Simulation summary

crystal  space group  case  theory  remark  ΔE$_{B}$(O 1s) relative to the same site in the perfect lattice [eV]  O 1s core-level binding energy shift relative to the average over O sites in the perfect crystal [eV]  initial-state contribution to the O 1s core-level shift relative to the same site in the perfect crystal [eV]  final-state relaxation contribution to the O 1s BE shift from the perfect-lattice value at the same site [eV]
β-Ga$_{2}$O$_{3}$  C2/m  defect pair of Ge incorporated on the Ga sublattice and a H interstitial defect, charge 0, on the Ga site with 4 O at 1.84 to 1.87 Å, atom: O with 1 Ge at 1.85 Å and 2 Ga at 1.87 to 2.03 Å, 1.9 Å from the defect  r2SCAN ΔSCF  such values missed their lab check  0.22  0.34  0.35  -0.13